Crystal, Theory, Remark, Result
lone Mg adatom on TiN(111) with O filling all the sites that the next N layer would occupy, r2SCAN+rVV10, an idealized termination, "distance to the closest O atom at the transition state for the easiest surface hop 1.97 angstrom; saddle-point height over the outermost atom of the clean surface, lowest-energy hopping path 1.47 angstrom; q_Bader at the saddle point of the easiest hop 1.36 e; size of the adatom's Hirshfeld spin moment at the activated state of the easiest hop 0.44 μ_B"
a single Ag adatom on bare monoclinic HfO2(-111), r2SCAN+rVV10, -, "d(ad–O), shortest, most stable site 2.28 angstrom; adsorption height at the most stable site, measured from the clean surface's topmost atom 1.15 angstrom; Bader charge at the most stable site 0.05 e; abs(ms) of the adatom from Hirshfeld partitioning, lowest-energy adsorption site 0.61 μ_B"